Calculated properties

Formula & Space group & Case & Method & Remark & Energy of formation [eV] \\
\hline
tetragonal FeMnSr$_{2}$O$_{6}$ & P4/mmm & neutral manganese on the iron site ($\mathrm{Mn_{Fe}}$), 40-atom host supercell, chemical potentials taken from the elemental phases & r2SCAN+rVV10 & - & -1.49 \\
Pd4Cu5 & Immm & neutral Cu-on-Pd antisite, 27-atom cell, Cu-rich & DFT-HSE06 & doubtful: it includes the strain energy of another functional's geometry & -0.27 \\
double perovskite NbCoSr$_{2}$O$_{6}$ & Fm-3m & neutral missing strontium atom ($\mathrm{v_{Sr}}$), 40-atom host supercell, chemical potentials taken from the elemental phases & DFT-PBEsol & doubtful & 6.99 \\
monoclinic In$_{3}$Sc$_{5}$N$_{8}$ & P2/m & neutral missing nitrogen atom ($\mathrm{v_{N}}$) (site 2 of 4), 32-atom host supercell, chemical potentials taken from the elemental phases & DFT-r2SCAN & - & 3.04 \\
tetragonal Ni$_{5}$AgTe$_{8}$ & I-4m2 & neutral silver on the nickel site ($\mathrm{Ag_{Ni}}$) (4-fold site), 28-atom host supercell, chemical potentials taken from the elemental phases & DFT (LDA) & - & 0.16 \\
rhombohedral Y$_{5}$CN$_{4}$ & R-3m & neutral carbon self-interstitial ($\mathrm{C_{i}}$), 30-atom host supercell, chemical potentials taken from the elemental phases & SG4 & doubtful: it includes the strain energy of another functional's geometry & -1.55 \\
tetragonal Pt$_{3}$Cr & I4/mmm & neutral missing chromium atom ($\mathrm{v_{Cr}}$), supercell of 32 atoms, under chromium-rich conditions & DFT-r2SCAN & doubtful: it includes the strain energy of another functional's geometry & 2.24 \\
monoclinic Cd$_{3}$AsCl$_{2}$Br & Pm & neutral missing chlorine atom ($\mathrm{v_{Cl}}$) (2-fold site), 28-atom host supercell, chemical potentials taken from the elemental phases & r2SCAN+D4 & doubtful: it includes the strain energy of another functional's geometry & 3.27 \\
trigonal Ca$_{2}$BaBr$_{6}$ & P-31m & neutral missing bromine atom ($\mathrm{v_{Br}}$), 27-atom host supercell, chemical potentials taken from the elemental phases & DFT-PBEsol & - & 4.17 \\
monoclinic AgSr$_{5}$O$_{6}$ & C2/m & neutral strontium self-interstitial ($\mathrm{Sr_{i}}$), 36-atom host supercell, chemical potentials taken from the elemental phases & SevenNet-l3i5 (machine-learned potential) & doubtful: a label or description may not fit the structure that was computed & -2.71 \\
K2CdSn & Cmcm & neutral Cd interstitial, 32-atom cell, from the pure elements & PET-OMat-S+D3(BJ) (machine-learned potential) & - & 1.07 \\
monoclinic W$_{3}$TaS$_{7}$Se & Pm & neutral selenium on the tungsten site ($\mathrm{Se_{W}}$) (next to 5 S and 1 Se), 24-atom host supercell, chemical potentials taken from the elemental phases & optB88-vdW & doubtful: it includes the strain energy of another functional's geometry & 6.06 \\
HfTaC2 & R-3m & neutral Hf vacancy, 28-atom cell, from the pure elements & DFT-r2SCAN & - & 6.10 \\
monoclinic Al$_{5}$Ti$_{2}$Zr & C2/m & neutral aluminum on the titanium site ($\mathrm{Al_{Ti}}$), 32-atom host supercell, chemical potentials taken from the elemental phases & DFT-PBEsol & doubtful: it relaxed to a cell whose proportions differ from the given one's by over 8% & 0.36 \\
trigonal Sn$_{3}$GeS$_{2}$Se$_{6}$ & P3m1 & neutral missing selenium atom ($\mathrm{v_{Se}}$) (site 6 of 6), 36-atom host supercell, chemical potentials taken from the elemental phases & r2SCAN+D3(BJ) & - & 0.49 \\
monoclinic InAu$_{4}$Sb & P2/c & neutral indium on the gold site ($\mathrm{In_{Au}}$) (site 2 of 2), 24-atom host supercell, chemical potentials taken from the elemental phases & r2SCAN+D4+SOC & doubtful: it includes the strain energy of another functional's geometry & -0.02 \\
PdAu2Sn2 & C2/c & neutral Au vacancy, 30-atom cell, from the pure elements & DFT-HSE06 & doubtful: it includes the strain energy of another functional's geometry & 0.48 \\
tetragonal AlPt$_{3}$Ca$_{2}$Ge$_{4}$ & P-4m2 & neutral calcium self-interstitial ($\mathrm{Ca_{i}}$), 30-atom host supercell, chemical potentials taken from the elemental phases & DFT-r2SCAN & - & 2.48 \\
tetragonal Al$_{4}$PdPt$_{3}$Ca$_{2}$ & P-4m2 & neutral aluminum on the palladium site ($\mathrm{Al_{Pd}}$), 40-atom host supercell, chemical potentials taken from the elemental phases & DFT-PBEsol & - & 1.34 \\
cubic InFe$_{2}$Nb & Fm-3m & neutral indium on the niobium site ($\mathrm{In_{Nb}}$), 32-atom host supercell, chemical potentials taken from the elemental phases & DFT (LDA) & doubtful: it includes the strain energy of another functional's geometry & 1.53 \\
rhombohedral InCu$_{2}$IrSc$_{4}$ & R-3m & neutral missing indium atom ($\mathrm{v_{In}}$), 32-atom host supercell, chemical potentials taken from the elemental phases & r2SCAN+D3(BJ) & - & 2.01 \\
rhombohedral Pt$_{5}$W & R32 & neutral missing platinum atom ($\mathrm{v_{Pt}}$) (next to 9 Pt and 3 W), supercell of 24 atoms, under tungsten-rich conditions & DFT-PBEsol & - & 1.34 \\
trigonal W$_{2}$SSe$_{3}$ & P3m1 & neutral tungsten self-interstitial ($\mathrm{W_{i}}$), 48-atom host supercell, chemical potentials taken from the elemental phases & DFT (LDA) & doubtful: it includes the strain energy of another functional's geometry & 4.96 \\
monoclinic HgCd$_{2}$SeTe$_{2}$ & Cm & neutral missing cadmium atom ($\mathrm{v_{Cd}}$) (next to 2 Se and 2 Te), 36-atom host supercell, chemical potentials taken from the elemental phases & PBEsol+D3 & doubtful: it includes the strain energy of another functional's geometry & 2.60 \\
tetragonal Bi$_{2}$YbO$_{4}$Cl & P4/mmm & neutral missing ytterbium atom ($\mathrm{v_{Yb}}$), 32-atom host supercell, chemical potentials taken from the elemental phases & DFT-r2SCAN & - & 12.60 \\
tetragonal RuHf$_{2}$Ge$_{2}$ & P4/mbm & neutral hafnium on the ruthenium site ($\mathrm{Hf_{Ru}}$), 30-atom host supercell, chemical potentials taken from the elemental phases & DFT-HSE06 & doubtful: it includes the strain energy of another functional's geometry & 2.46 \\
orthorhombic SnRh$_{5}$ & Cmmm & neutral missing rhodium atom ($\mathrm{v_{Rh}}$) (site 3 of 3), supercell of 36 atoms, under rhodium-rich conditions & DFT-HSE06 & doubtful: it includes the strain energy of another functional's geometry & 1.93 \\
cubic CuMoTi$_{2}$ & Fm-3m & neutral molybdenum on the titanium site ($\mathrm{Mo_{Ti}}$), 32-atom host supercell, chemical potentials taken from the elemental phases & DFT-PBEsol & - & 0.80 \\
In3Ga4AlSb8 & Pm & neutral In-on-Ga antisite (site 4 of 4), 32-atom cell, from the pure elements & DFT-PBEsol & - & 0.13 \\
orthorhombic CuPt$_{3}$Ca$_{3}$ & Cmcm & neutral missing calcium atom ($\mathrm{v_{Ca}}$) (14-fold site), 42-atom host supercell, chemical potentials taken from the elemental phases & DFT-PBEsol & - & 3.21 \\
orthorhombic PtCoWTi & Pmmm & neutral missing titanium atom ($\mathrm{v_{Ti}}$), 32-atom host supercell, chemical potentials taken from the elemental phases & N12 & doubtful: it includes the strain energy of another functional's geometry & 3.57 \\
NbTi3O8 & Pmm2 & neutral Ti interstitial, 24-atom cell, from the pure elements & DFT-r2SCAN & - & 1.61 \\